Calculated properties

[r²SCAN] monoclinic Hg₂TeBr₃ (P2₁/c), neutral mercury vacancy defect (4-fold site), 24-atom supercell, referenced to the pure elements (remark: doubtful: it includes the strain energy of another functional's geometry): formation energy = 1.6 eV